When TiPd2 intermetallic [Immm] is calculated with r2SCAN, the formation energy per atom is -0.7 eV atom⁻¹.
We ran r²SCAN+U+rVV10 on V5O4F2 [P-3m1] and found that its formation energy per atom is -2.3 eV atom⁻¹.